DFT results

cubic Fe3 Mn1 (space group Pm-3n) / r2SCAN meta-GGA / R at λ = 450 nm 57 % / R at λ = 550 nm 55 % / R at λ = 633 nm 62 % / R at λ = 650 nm 64 %
tetragonal B2 Ga1 Ru5 Sc2 (space group P4/mbm) / r2SCAN meta-GGA / R at λ = 450 nm 42 % / R at λ = 550 nm 37 % / R at λ = 633 nm 48 % / R at λ = 650 nm 49 %
orthorhombic Au6 Li5 Sn1 (space group Immm) / r2SCAN meta-GGA / R at λ = 450 nm 73 % / R at λ = 550 nm 75 % / R at λ = 633 nm 76 % / R at λ = 650 nm 76 %
tetragonal In6 Pd1 Y1 (space group P4/mmm) / r2SCAN meta-GGA / R at λ = 450 nm 70 % / R at λ = 550 nm 67 % / R at λ = 633 nm 66 % / R at λ = 650 nm 65 %
Sc6VBi2 (space group P-62m) / r2SCAN meta-GGA / R at λ = 450 nm 40 % / R at λ = 550 nm 44 % / R at λ = 633 nm 49 % / R at λ = 650 nm 49 %
orthorhombic La1 Ru1 Zn2 (space group Pnma) / r2SCAN meta-GGA / R at λ = 450 nm 52 % / R at λ = 550 nm 53 % / R at λ = 633 nm 52 % / R at λ = 650 nm 52 %
trigonal Ga3 Rh2 Ru1 (space group P-3m1) / r2SCAN meta-GGA / R at λ = 450 nm 47 % / R at λ = 550 nm 47 % / R at λ = 633 nm 46 % / R at λ = 650 nm 45 %
La3Ru2Ga4 (space group C2/m) / r2SCAN meta-GGA / R at λ = 450 nm 51 % / R at λ = 550 nm 51 % / R at λ = 633 nm 53 % / R at λ = 650 nm 53 %
trigonal Th2CmO6 (space group P-3m1) / r2SCAN meta-GGA / R at λ = 450 nm 15 % / R at λ = 550 nm 15 % / R at λ = 633 nm 14 % / R at λ = 650 nm 15 %
orthorhombic Mo1 Ni6 W1 (space group Pmm2) / r2SCAN meta-GGA / R at λ = 450 nm 66 % / R at λ = 550 nm 63 % / R at λ = 633 nm 62 % / R at λ = 650 nm 62 %
tetragonal Ag1 Ti1 Zn1 (space group P4/nmm) / r2SCAN meta-GGA / R at λ = 450 nm 53 % / R at λ = 550 nm 64 % / R at λ = 633 nm 64 % / R at λ = 650 nm 64 %
Mg8Ir2Ga (space group C2/m) / r2SCAN meta-GGA / R at λ = 450 nm 63 % / R at λ = 550 nm 65 % / R at λ = 633 nm 66 % / R at λ = 650 nm 66 %